## trinickel silicide in Pm3̄m, Oᵢ center, P_O₂ = 1 bar, solid solution only, compounds not considered
DFT (r2SCAN) results
remark: not checked against measurements
log10 of the equilibrium concentration of dissolved O in atoms per host atom at 100 °C: -18.6
log10 of the equilibrium concentration of dissolved O in atoms per host atom at 400 °C: -12.4
log10 of the equilibrium concentration of dissolved O in atoms per host atom at 800 °C: -9.5

## amorphous In2O3, O atom (bonded to 4 In; 3.57 Å from the defect) at an O vacancy holding two H (charge +2; as one H on metal and a hydroxyl; the missing O was bonded to 4 In; nearest metals In at 2.0 Å, In at 2.3 Å, In at 2.4 Å, In at 3.0 Å and In at 3.7 Å)
HSE06 on r²SCAN geometries results
remark: such values missed their lab check; a learned potential made the glass
oxygen-17 quadrupolar coupling C_Q: 2.81 MHz